DFT results

We ran DFT-r2SCAN on ErCuS2 in Pnma and found that its electron effective mass is 0.78 m_0.
When rhombohedral K₂VTe₃O₁₂ in R-3m is calculated with DFT-r2SCAN, the electron effective mass is 1.30 m_0.
We ran DFT-r2SCAN on tetragonal YAgSe₂ in P-42₁m and found that its electron effective mass is 0.43 m_0.
When LiOH in P4/nmm is calculated with r2SCAN+rVV10, the electron effective mass is 0.69 m_0.